DFT results

Sc₂RuP [#38] / PET-OMAD-S (machine-learned potential) (remark: doubtful: it relaxed to a cell whose proportions differ from the given one's by over 8%; without LO-TO splitting) / highest zone-center phonon frequency: 309 cm⁻¹
WMoGa [I4mm] / PET-OMat-S (machine-learned potential) (remark: without LO-TO splitting) / highest zone-center phonon frequency: 230 cm⁻¹
cubic dimagnesium germanide / PET-OMAD-S (machine-learned potential) (remark: without LO-TO splitting) / highest zone-center phonon frequency: 249 cm⁻¹
β1-Cu₃Al / PET-OMat-S (machine-learned potential) (remark: without LO-TO splitting) / highest zone-center phonon frequency: 285 cm⁻¹